crystal, space group, case, theory, remark, result
K3AlTe3, P21/c, -, HSE06, -, calculated bandgap 3.0 eV
Y16Hf15AsO56, R-3m, -, PBEsol, -, V/N 13 Å³ per atom
Ba3(BO3)As, P63/mmc, (10-12) facet, r²SCAN, may be polar, specific surface energy 1.1 J/m²
La2Ti3O9, C2/m, (010) facet, r²SCAN, -, specific surface energy 1.3 J/m²
Mn14FeCo, P4/mmm, -, r²SCAN, -, formation energy per atom 0.0 eV atom⁻¹
Cs2Al2O3(O2), Cm, -, r2SCAN+rVV10, -, calculated min. direct gap 4.16 eV
SmMg2Si2, P4/mmm, -, "r2SCAN, at 300 K with vibrations", -, r2SCAN volume at 300 K including vibrational effects 20.88 Å³ per atom
NiSnF4, P-1, -, HSE06, -, calculated bandgap 4.5 eV
AgCNO, Cmcm, -, r2SCAN+rVV10, -, formation energy per atom 0.4 eV atom⁻¹
KBa3Ga5Se10Cl2, P1, (101) facet, r2SCAN+rVV10, -, specific surface energy 0.4 J/m²
Ga4SnSb2Te, I-42m, -, r2SCAN+rVV10, -, V/N 29 Å³ per atom
ScAlN2, Pmc21, (010) facet, r²SCAN, -, specific surface energy 1.8 J/m²
Sc3AsTe2, R-3m, -, r²SCAN, -, surface energy of the most stable facet and termination 0.67 J/m²; work function of the most stable termination of the lowest-energy surface 3.86 eV
wurtzite BeO, P63mc, -, HSE06, -, "electron complexity factor (HSE06) 1; effective mass m* of electrons along the axis of smallest mass from the HSE06 hybrid functional 0.54 m0; largest principal electron effective mass (HSE06) 0.62 m0; assured Nv*K* for electrons (HSE06) 1; assured electron density-of-states effective mass (HSE06) 0.59 m0; minimum direct CB1–CB2 splitting near the CBM (HSE06, up to 5 eV) 4.02 eV"
MgCd3Te4, P-43m, point defect P_Te, "the study of a defect (r2SCAN+rVV10, against HSE06's band edges, with one trapped carrier's self-interaction removed)", -, defect formation energy at mid-gap under the most favorable growth conditions 0.64 eV
Cu16RuMo7O32, P1, -, r²SCAN, -, formation energy per atom -1.3 eV atom⁻¹